[DFT-r2SCAN] P substitution for Al at the (101)[010] symmetric tilt GB in CuAl2 (θ phase), solute at the most compressed Al site of the GB, 1 atom per 0.92 nm² (remark: not checked against measurements; a lower structure of the clean boundary exists): energy change on moving the solute from a substitutional site in bulk CuAl2 to the segregation site = -0.11 eV